Simulation summary

OsPt3Si2 (space group P-4m2), (111) face by r²SCAN → electron work function 5.19 eV
Zr7Nb2N10 (space group P63/mmc), (0001) surface by GGA-PBEsol → electron work function 6.67 eV
Zr3WRe5 (space group R-3m), (11-20) face by r²SCAN → electron work function 4.30 eV
Ni2Ga2Al (space group P-3m1), (01-12) face, no spin by r²SCAN → electron work function 4.79 eV
AcRhSi3 (space group I4mm), (100) face by r²SCAN → electron work function 3.66 eV
B2 LiPd, (210) face by r²SCAN → electron work function 3.69 eV
Rh3In6Te (space group Fmm2), (010) face by r²SCAN → electron work function 4.09 eV
Y6Zr3NbSn6 (space group P312), (2-1-12) surface by r²SCAN → electron work function 3.58 eV
K2NH2 (space group C2), (001) face by r²SCAN+rVV10 → electron work function 2.72 eV
Cr2AuB2 (space group I-4m2), (001) face by r²SCAN → electron work function 5.06 eV
Rh2As (space group Fm-3m), (210) surface by r²SCAN → electron work function 4.85 eV
ZrIrSi (space group Pnma), (013) surface by GGA-PBEsol → electron work function 4.21 eV
Cr3Ir2Au2 (space group I4/mmm), (001) surface by r²SCAN → electron work function 4.39 eV
Ti6Ru7Be (space group R-3), (21-30) face by r²SCAN → electron work function 3.92 eV
Zr2VSi2 (space group P4/mbm), (100) surface by r²SCAN → electron work function 3.83 eV
Ni3B (space group Pnma), (301) face, no spin by r²SCAN+rVV10 → electron work function 5.08 eV